First-principles data

Within r2SCAN+rVV10, MoO3-II is found to have a mass density of 4.84 g/cc, an energy above the lowest-energy combination of other phases of 24 meV per atom and an E_coh per atom of 5.71 eV per atom. As measured, MoO3 (Pnma) has a density of 4.69 g/cm³ (298 K). As measured, MoO3 (rhombic, Pnma) has a cohesive energy of 5.5367 eV per atom (0 K). Within r2SCAN meta-GGA, AgCu (#123) is found to have a mass density of 9.88 g/cc, an energy above the lowest-energy combination of other phases of 123 meV per atom, an E_coh per atom of 3.26 eV per atom and a N(E_F) of 0.27 per eV per atom. In the lab, AgCu (amorphous) shows a density of 9.75 g/cm³ (metallic glass). Within r2SCAN meta-GGA, BiAc2Te (#59) is found to have a mass density of 8.32 g/cc, an energy above the lowest-energy combination of other phases of 1 meV per atom, an E_coh per atom of 4.45 eV per atom and a N(E_F) of 0.40 per eV per atom. Within r2SCAN+rVV10, Bi3Ca2Ba2 (#12) is found to have a mass density of 5.80 g/cc, an energy above the lowest-energy combination of other phases of 45 meV per atom and an E_coh per atom of 3.46 eV per atom. SnRbF3 (#148) was studied in vdW-DF-cx, where its mass density equals 4.09 g/cc and its energy above the lowest-energy combination of other phases equals 20 meV per atom. Sn2ZnGd (#129) was studied in r2SCAN meta-GGA, where its mass density equals 8.10 g/cc, its energy above the lowest-energy combination of other phases equals 23 meV per atom, its E_coh per atom equals 3.48 eV per atom and its N(E_F) equals 0.36 per eV per atom. Within r2SCAN meta-GGA, SrZn2O3 (Immm) is found to have a mass density of 5.98 g/cc, an energy above the lowest-energy combination of other phases of 32 meV per atom and an E_coh per atom of 4.25 eV per atom. CdLaCsTe3 (#63) was studied in r2SCAN+rVV10, where its mass density equals 5.40 g/cc, its energy above the lowest-energy combination of other phases equals -20 meV per atom and its E_coh per atom equals 3.68 eV per atom. In the lab, CdLaCsTe3 (Cmcm) shows a density of 5.404 g/cm³ (orthorhombic, calculated from X-ray cell). Within r2SCAN meta-GGA, FeWB (#62) is found to have a mass density of 13.28 g/cc, an energy above the lowest-energy combination of other phases of 11 meV per atom, an E_coh per atom of 6.58 eV per atom and a N(E_F) of 0.57 per eV per atom. zircon-type HfSiO4 was studied in r2SCAN+rVV10, where its mass density equals 6.99 g/cc, its energy above the lowest-energy combination of other phases equals -50 meV per atom and its E_coh per atom equals 7.33 eV per atom. In the lab, HfSiO4 (I41/amd) shows a density of 7 g/cm³ (hafnon, zircon type). ZrY4N5 (#87) was studied in r2SCAN+rVV10, where its mass density equals 6.17 g/cc, its energy above the lowest-energy combination of other phases equals 9 meV per atom, its E_coh per atom equals 6.78 eV per atom and its N(E_F) equals 0.14 per eV per atom. Na4Al3Si3O12(OH) (R3c) was studied in r2SCAN+rVV10, where its mass density equals 2.36 g/cc, its energy above the lowest-energy combination of other phases equals 13 meV per atom and its E_coh per atom equals 5.71 eV per atom. GaCo4Fe (#156) was studied in r2SCAN meta-GGA, where its mass density equals 8.74 g/cc, its energy above the lowest-energy combination of other phases equals 36 meV per atom, its E_coh per atom equals 4.54 eV per atom and its N(E_F) equals 0.68 per eV per atom. Within r2SCAN+rVV10, delafossite PtCoO2 is found to have a mass density of 11.72 g/cc, an energy above the lowest-energy combination of other phases of -124 meV per atom, an E_coh per atom of 5.32 eV per atom and a N(E_F) of 0.10 per eV per atom. Within r2SCAN+rVV10, inverse spinel SnZn2O4 (#74) is found to have a mass density of 6.45 g/cc, an energy above the lowest-energy combination of other phases of 13 meV per atom and an E_coh per atom of 4.35 eV per atom. Experimentally, SnZn2O4 (spinel, Fd-3m) has a density of 6.393 g/cm³ (X-ray density). Within r2SCAN meta-GGA, TiVC2 (R-3m) is found to have a mass density of 5.39 g/cc, an E_coh per atom of 6.91 eV per atom and a N(E_F) of 0.40 per eV per atom.